crystal	symmetry	functional	result
IrPd₃Si₄	Pm, monoclinic	optB86b-vdW	density of states within about 0.2 eV of the Fermi energy 0.236 states/eV per atom
Cu₂GaAlO₄	Pc, monoclinic	DFT-PBEsol	effective mass of electrons 0.71 m_e